| crystal | system | theory | remark | result |
|---|---|---|---|---|
| hydrogenated amorphous silicon carbonitride (SiCN:H) with 39% H (modelled as Si36N22C28H54) | reaction Si-C + HF → Si-F + H-C of one molecule with one Si-C bond, at one 1.87 Å bond picked for a low transition state, with the attacked Si bonded to 4 C, and the leaving C to 1 H and 3 Si at angles of 85°, 104° and 123° to the bond, with the molecule beside it, before it reacts | r2SCAN+rVV10 | the glass is a bond-switching model | interatomic distance from the attacked Si center to the leaving-group C 1.87 Å; Si–F distance (attacked atom to the molecule's F) 4.43 Å; distance between the attacking molecule's fluorine and the transferring hydrogen 0.99 Å; d(C_leaving–H_transferred) 4.55 Å |
| bond scission of adsorbed CHCHCHC(CH)CHC that gives CCHCHC(CH)CHC* and H* on ruthenium (0001) | - | rev-vdW-DF2 | not checked against measurements | reaction energy for separately adsorbed reactants and products -0.34 eV |
| polar Pca2₁ phase of Hf0.5Zr0.5O2 with 6.25 cat.% V and N on 3.12% of anion sites | zero external stress, single Hf15Zr15V2O62N2 SQS cell, concerted ferroelectric switching by O migration across the cation layers via Pbcm | HSE06 on r2SCAN+rVV10 geometries | not checked against measurements | ferroelectric switching barrier 169.0 meV per formula unit |
| low-density amorphous InGaZnO4 (5.53 g/cm³) | O atom (bonded to 1 In, 1 Ga and 1 Zn; 3.09 Å from the defect) at an O vacancy holding one H (charge +1; as H on metal; the missing O was bonded to 1 In, 1 Ga and 2 Zn; nearest metals Ga at 1.9 Å, Zn at 2.0 Å, In at 2.3 Å, Zn at 2.6 Å and Ga at 3.5 Å) | HSE06 on r2SCAN geometries | such values missed their lab check; a learned potential made the glass | C_Q(¹⁷O) 5.30 MHz |
| amorphous SiO2 with 4.1×10¹⁴ OH/cm² | reaction O-[C3H9Si]* + Si2Cl6 → O-Si(SiCl3)Cl2* + [C3H9Si]Cl at a full inhibitor layer of (dimethylamino)trimethylsilane (bound by SiMe3(NMe2) + H* → SiC3H9* + C2H7N; 2.8 per nm²), less one molecule per cell,, 1.45 nm² supercell | rev-vdW-DF2//r2SCAN+rVV10 | not checked against measurements; one patch of a glass that a learned potential made; the slab has a lower form | energy of the adsorbed products relative to the separated reactants 0.43 eV; ΔE_rxn (separated reactants → separated products) 0.25 eV |
| diamond-cubic Ge | substitutional gadolinium impurity | hybrid DFT (HSE06) | - | distance between Gd and its nearest neighbor Ge in the +1 charge state 2.73 Å; off-centre displacement of the Gd atom at charge +1 1.19 Å; distance between Gd and its nearest neighbor Ge in the 0 charge state 2.75 Å; off-centre displacement of the Gd atom at charge 0 1.13 Å; distance between Gd and its nearest neighbor Ge in the -1 charge state 2.79 Å; off-centre displacement of the Gd atom at charge -1 1.16 Å |
| aqueous equilibrium [Fe(CN)4(H2O)2]⁻ + CN⁻ ⇌ [Fe(CN)5(H2O)]²⁻ + H2O | ligand, in any protonation state: cyanide | r2SCAN-D4/SMD//B3LYP-D4 with 12 explicit outer waters | the same calculation in ωB97M-V/SMD missed its lab check; the method's mean absolute error on like measurements is 1.9 log units | base-10 logarithm of the binding constant K at 25 °C 11.4 |
| cubic-phase TaN (100) surface, bare before adsorption, with 1.3 × 10¹⁴ O atoms/cm² adsorbed | 0.77 nm² surface cell | r2SCAN+rVV10 | a rebuilt layer, which a real surface needn't reach; from a provisional projection; the starting surface has a lower form | average Ta-N back-bond ICOHP before surface modification (bonds that stay intact, surface Ta that receives 1 added O) -3.91 eV; average Ta-N back-bond ICOHP after surface modification (unbroken bonds, surface Ta with 1 added O) -3.93 eV |
| gas-phase reaction GaCl2(OMe) → GaCl(OMe) + Cl | - | a collision-limit estimate on ωB97M-V//PBE0-D3(BJ) | not checked against measurements | maximum possible log10 k∞ at 200 °C, k∞ in s⁻¹ -28.0; maximum possible log10 k∞ at 300 °C, k∞ in s⁻¹ -20.2; maximum possible log10 k∞ at 400 °C, k∞ in s⁻¹ -14.6 |
| the gas-phase dissociative electron attachment e⁻ + SnMeF2 → SnF2⁻ + CH3 | - | r2SCAN-D4//ωB97X-D3(BJ) | not checked against measurements | 0 K thermochemical threshold energy -0.41 eV |
| ZnO (wurtzite), Li content 4.17% and B content 4.17% of cation sites | fully relaxed, single Zn44Li2B2O48 SQS | hybrid DFT (HSE06) | not checked against measurements | electromechanical coupling factor kt² 6.5 % |
| cuprite (Cu2O) | N–N complex (NO–NO), charge -1, D2d symmetry, local vibrational mode: the 2nd highest of 3, 2-fold degenerate | DFT (r2SCAN) | - | mode kinetic energy fraction on one of the two defect N atoms 0.68; fractional contribution to the mode's kinetic energy from the defect's other nitrogen atom 0.10; largest single-atom fractional contribution to the mode kinetic energy among the 4 Cu neighbors 1.80 Å away from the N of the defect 0.05; fraction of the mode's kinetic energy on a Cu atom 1.80 Å from the defect's N atom (2nd largest fraction among 4 such atoms) 0.04; fraction of the mode's kinetic energy on a Cu atom 1.80 Å from the defect's N atom (3rd largest fraction among 4 such atoms) 0.03; 4th highest kinetic energy distribution (KED) fraction among the 4 copper atoms 1.80 Å from the defect's nitrogen 0.03 |